Relaxed structures from a DFT study of a free-standing 1.07 nm thick (001) film of TiSi2 (Cmcm); 6 atomic layers

They can include metastable forms, forms that only their symmetry keeps from distorting, and reference structures, such as a clean host or a free molecule. Many lattices were held, and may come from another functional.

A film (12 Si and 6 Ti atoms), relaxed in PBEsol:
18
Lattice="3.5282 0 0 1.7641 6.7629 0 0 0 23.9" pbc="T T F"
Si 1.764 0.625 7.417
Si 3.528 3.387 7.521
Ti 1.764 5.4 7.609
Si 1.764 3.37 9.22
Ti 3.528 1.356 9.269
Si 3.528 5.965 9.299
Si 1.764 0.808 11.057
Si 3.528 3.364 11.058
Ti 1.764 5.378 11.076
Ti 3.528 1.385 12.824
Si 1.764 3.399 12.842
Si 3.528 5.955 12.843
Si 1.764 0.798 14.601
Ti 1.764 5.407 14.631
Si 3.528 3.392 14.68
Ti 3.528 1.363 16.291
Si 1.764 3.376 16.379
Si 3.528 6.137 16.483

A film (12 Si and 6 Ti atoms), relaxed in r2SCAN:
18
Lattice="3.5282 0 0 1.7641 6.7629 0 0 0 23.9" pbc="T T F"
Si 1.764 0.602 7.381
Si 3.528 3.39 7.514
Ti 1.764 5.391 7.583
Ti 3.528 1.36 9.247
Si 1.764 3.373 9.207
Si 3.528 5.99 9.283
Si 1.764 0.792 11.053
Si 3.528 3.364 11.057
Ti 1.764 5.375 11.068
Ti 3.528 1.388 12.832
Si 1.764 3.399 12.843
Si 3.528 5.971 12.847
Si 1.764 0.773 14.617
Si 3.528 3.39 14.693
Ti 1.764 5.403 14.653
Ti 3.528 1.371 16.317
Si 1.764 3.373 16.386
Si 3.528 6.161 16.519
